Formula	System	Method	Remark	Result
wet-etch reaction in which aqueous F⁻ breaks the Si-Si bond of silicon modeled as a SiH(SiH₃)₂-SiH₃ cluster	with 3 extra explicit water molecules and 1 M etchant, via a direct route with no adduct, other than the lowest route identified	LC-ωPBE-D3(BJ)/SMD//B3LYP-D4	this method missed its lab check	largest free energy barrier at 25 °C measured from the reactants or any preceding minimum 142.4 kJ/mol
Ge–H cleavage of GeH₂(GeH₃)-H by HF₂⁻ (germanium cluster model, aqueous)	extra explicit H2O: 3, etchant: 1 mol/L, pathway: direct, no adduct	PBE0-D3(BJ)/SMD//B3LYP-D4	this method missed its lab check; ωB97M-V's barriers for Ge and SiGe are far above those from measured etch rates	largest free energy barrier at 25 °C measured from the reactants or any preceding minimum 130.9 kJ/mol; log10 of the per-bond transition state theory rate in s⁻¹ at 25 °C in 1 M etchant -10.1